At the B3LYP-D4/C-PCM level, the first transition state in the aqueous cleavage of the Ga-O bond of Ga(OH)2(H2O)-OZn(OH)(H2O)2 (a cluster model of an oxide of In, Ga, Zn or Sn, such as IGZO or ITO) by F⁻ (3 further explicit waters, etchant at 1 mol/L, a path on which the metal first binds the new group; at this point: Ga-F forms) shows a length of the Ga–O bond to the leaving group of 1.896 angstrom, a modulus of the imaginary frequency ω_i of 76 cm^-1, a forming Ga–F bond distance of 2.610 angstrom and a forming bond–leaving group bond angle of 83 degrees.